HSE06 hybrid DFT predicts that the complex formed by a substitutional tellurium impurity and a substitutional zinc impurity in diamond cubic silicon (charge +1, spin 1/2, about Cs symmetry, nucleus: Si with 4 Si at 2.35 to 2.36 Å, 3.78 Å from the atom with the most spin, mean of 2 alike) (remark: probably depends on the cell's size; the isotropic part lacks core polarization) has an isotropic ²⁹Si hyperfine coupling a of -3.22 MHz and an axial ²⁹Si hyperfine coupling b (A∥ = a + 2b) of -2.38 MHz.
r2SCAN meta-GGA predicts that Zn on W's site in amorphous W2C (mean over sites) (remark: a learned potential made the glass) has a Bader charge of Zn of 0.29 e, a Bader volume of Zn of 11.6 Å³, a magnetic moment of Zn of 0 μB and a distance from Zn to its nearest atom of 2.23 Å.
GGA-PBEsol gives N diffusion along the coincidence interface of Rh(111) with N-terminated TiN(111) (matched at 16:13 surface cells, rotated by 13.9°, TiN strained by -0.4% and -0.4%) (remark: the same calculation in r2SCAN missed its lab check; an idealized interface) a segregation energy from its most stable site in bulk Rh (negative if bound) of -0.24 eV.
LAK on r2SCAN+rVV10 geometries gives 2H-MoTe2 (P63/mmc) with Si on 2.08% of the Te sites (5.4×10²⁰ cm⁻³) (bulk layered crystal, periodic array of neutral dopants, at the undoped r2SCAN+rVV10 lattice, no spin-orbit coupling) (remark: not checked against measurements) a calculated change in the band gap on doping (between the host-like band edges) of 0.021 eV.